Calculated properties

HSE gives trigonal ZrInNaF6 in P312 (remark: without LO-TO splitting) a highest optical phonon frequency at Γ of 569 1/cm.
GGA-PBEsol predicts that monoclinic AuNa4I2Cl in P2/m (remark: without LO-TO splitting) has a highest optical phonon frequency at Γ of 194 1/cm.
r²SCAN gives rhombohedral Mg3Ba3AsN2H3 in R3 (remark: without LO-TO splitting) a highest optical phonon frequency at Γ of 1192 1/cm.
r²SCAN predicts that orthorhombic CuSi2P3 in Imm2 (3 GPa) (remark: without LO-TO splitting) has a highest optical phonon frequency at Γ of 546 1/cm.
GGA-PBEsol predicts that hexagonal AlZnCa in P-62m (remark: without LO-TO splitting) has a highest optical phonon frequency at Γ of 261 1/cm.
PET-OMat-S (machine-learned potential) predicts that cubic WFePb2O6 in Fm-3m (in the Ba2FeWO6 lattice) (remark: without LO-TO splitting) has a highest optical phonon frequency at Γ of 760 1/cm.
r²SCAN predicts that tetragonal MgBaGeSe4 in P4/nbm (remark: without LO-TO splitting) has a highest optical phonon frequency at Γ of 340 1/cm.
r²SCAN gives rhombohedral FeNaS3 in R-3 (remark: without LO-TO splitting) a highest optical phonon frequency at Γ of 424 1/cm.
EAM (force field) predicts that hexagonal Cu3Ta in P-6m2 (remark: without LO-TO splitting) has a highest optical phonon frequency at Γ of 244 1/cm.
GGA-PBEsol gives tetragonal CaSrSi in P42/mmc (remark: without LO-TO splitting) a highest optical phonon frequency at Γ of 226 1/cm.
GGA-PBEsol predicts that monoclinic ZnMg3Se3Te in Pm (in the Cd3ZnSe3Te lattice) (remark: without LO-TO splitting) has a highest optical phonon frequency at Γ of 277 1/cm.
HSE predicts that tetragonal AuV4 in I4/m (in the Ta4Au lattice) (remark: without LO-TO splitting) has a highest optical phonon frequency at Γ of 211 1/cm.